| crystal | space group | system | method | remark | result |
|---|---|---|---|---|---|
| Pd10Sn2TeSe3 | Amm2 | - | r²SCAN+D3(BJ) | - | ΔH_f -0.43 eV/atom |
| monoclinic CoNi | C2/m, No. 12 | - | PBEsol+DMFT | - | maximum PM-phase persistent d-shell moment 0.899 μB; largest instantaneous d-shell moment m_inst 1.639 μB; quasi-particle mass in units of the bare band mass 2.249 |
| trigonal Ga3InSeTe3 | P3m1, No. 156 | Hg replacing Ga (HgGa) (site 1 of 3), 1/12 substitution | LAK | doubtful: it includes the strain energy of another functional's geometry | ΔE_sub 1.65 eV |
| monoclinic O3S | P21/c, No. 14 | vanadium replacing S, 1/8 substitution | rVV10 | - | ΔE_sub -2.88 eV |
| Ba2CuO8P2 | - | (001)-cut slab, t ≈ 13 Å, outermost O atoms replaced with Se | HSE | - | electron affinity 6.33 eV |
| HfW2RuO8 | Cmm2 | - | HSE | - | DOS within ~0.4 eV of E_F 0.174 states/eV per atom |
| orthorhombic GaMgNiRu | Pmmm, No. 47 | neutral H at an interstitial site (H_i), calculated in a cell of 32 atoms | HSE | - | DOS within ~0.4 eV of E_F 0.241 states/eV per atom |
| monoclinic Hf2N4NbV | Cm, No. 8 | (010) surface plane, 4.7 Å thick | r²SCAN+D3(BJ) | doubtful: it includes the strain energy of another functional's geometry | surface energy 3.14 J/m² |